DFT results

According to r2SCAN meta-GGA, AsGa (F$\bar{4}$3m) (shear plane (001), shear direction [100], remaining stresses zero) has a volume change (at 1.4% shear strain) of 0.0 %, a volume change (at 3.5% shear strain) of 0.0 %, a volume change (at 7% shear strain) of 0.1 %, a volume change (at 10.5% shear strain) of 0.3 %, a volume change (at 14% shear strain) of 0.4 % and a volume change (at 17.5% shear strain) of 0.8 %.